Simulation summary

hybrid DFT (HSE06) predicts that LuC8 (space group P6/mmm) has a calculated bandgap energy of 0.00 eV. hybrid DFT (HSE06) predicts that SnSeTe (space group P63mc) (on the lattice of TiSeTe) has a calculated bandgap energy of 0.00 eV. hybrid DFT (HSE06) predicts that KGaSnS₄ (space group I4̄) ((001) biaxial strain, ε = +1.5%) has a calculated bandgap energy of 3.43 eV. When unstrained KGaSnS4 (cubic, Pa-3) is measured, the band gap is 2.1 eV. hybrid DFT (HSE06) gives CsRbHCl (space group R3m) a calculated bandgap energy of 4.19 eV.